Calculated properties

| crystal | symmetry | method | hole mass (harmonic mean over directions) [m_e] |
|---|---|---|---|
| Li2SbVO6 | R-3, #148 | r2SCAN+rVV10 | 1.831 |
| CdSnO3 | Pnma, #62 | PBE | 1.983 |